Ta₂Co₃Si [P6₃/mmc, No. 194], Ga_Si, sublattice concentration 1/6 / HSE / substitution energy 1.41 eV
CrB₄ (chromium tetraboride) [Immm, No. 71], P_B, sublattice concentration 1/24 / DFT-LDA (remark: doubtful: it includes the strain energy of another functional's geometry) / substitution energy 1.52 eV
Ti5Si3 [P63/mcm], In substituting for Ti (15-fold site), 1 in 20 / GGA-PBEsol / substitution energy 1.78 eV
CuAu-type NbIr, Na_Nb, sublattice concentration 1/16 / DFT-LDA (remark: doubtful: it includes the strain energy of another functional's geometry) / substitution energy 2.90 eV
TiCu2Al [Fm-3m], Ta substituting for Cu, 1 in 16 / r2SCAN+D3(BJ) / substitution energy 1.59 eV
perovskite YGaO₃ [Pnma, No. 62], P_O (4-fold site), sublattice concentration 1/24 / r²SCAN / substitution energy 8.13 eV
Ag₂B₂S₃Se [C2, No. 5], Te_S (site 2 of 2), sublattice concentration 1/12 / mBEEF (remark: doubtful: it includes the strain energy of another functional's geometry) / substitution energy 1.17 eV
Hf3Ta4C7 [P-1], Zr substituting for Hf (site 2 of 2), 1 in 6 / r²SCAN / substitution energy 0.14 eV
Ca₃In₄Ge₂ [P31m, No. 157], Pb_In (12-fold site), sublattice concentration 1/12 / GGA-PBEsol / substitution energy 0.36 eV
rock-salt tin monotelluride, Fe_Sn, sublattice concentration 1/16 / r²SCAN (remark: doubtful: the cells may differ in a second way, such as a distortion that only some of them made, so their differences needn't come from the stated change) / substitution energy 1.20 eV
Hf₄GaGeC₂ [P-6m2, No. 187], F_C, sublattice concentration 1/8 / r²SCAN / substitution energy 0.01 eV
rock-salt calcia, In_Ca, sublattice concentration 1/27 / GGA-PBEsol / substitution energy 4.66 eV
Ir₃PtGe₄ [Pm, No. 6], Ru_Ir (site 1 of 3), sublattice concentration 1/12 / GGA-PBEsol / substitution energy 0.37 eV
Pb₂ZrTiO₆ (PZT 50/50) [Cm, No. 8], Y_Zr, sublattice concentration 1/4 / HSE (remark: doubtful: it includes the strain energy of another functional's geometry) / substitution energy 3.20 eV
SnGe₅Si₂ [I-4, No. 82], Al_Sn, sublattice concentration 1/5 / GGA-PBEsol / substitution energy 0.17 eV
TiAu₂ [I4/mmm, No. 139], Ge_Ti, sublattice concentration 1/9 / GGA-PBEsol / substitution energy 1.73 eV